Compound  Case  Method  Remark  Initial-state O 1s binding-energy shift (relative to its element's mean in the defect-free film) [eV]  Initial-state O 1s binding-energy shift (relative to the same atom without the defect) [eV]
amorphous-phase InGaZnO$_{4}$  O atom (neighbours In at 2.07 Å (which has 5 O), Zn at 2.08 Å (4 O), In at 2.12 Å (5 O); 2.0 Å from the defect) at an O vacancy holding one H (charge -1; as H on metal; the missing O was bonded to 3 In and 1 Zn; nearest metals Zn at 1.5 Å, Zn at 1.7 Å, Zn at 1.8 Å, Zn at 2.4 Å and Zn at 3.2 Å)  DFT-r2SCAN  not checked against measurements; a learned potential made the glass; metals trap two of the electrons, and in HSE06 such forms are almost never as stable as charge +1; includes a lasting rearrangement of the glass; without the cell's charged background, about 0.2 eV higher per unit of positive charge; with the core hole its sign may differ  -0.64  -0.48